{"compound": "hydroxylated α-Al2O3(0001), with 15.3 bridging OH per nm²", "method": "r2SCAN+rVV10", "remark": "a thin slab's edges, which may be those of its other face", "valence band maximum relative to the vacuum level [eV]": -5.57, "conduction band minimum relative to the vacuum level [eV]": -0.57}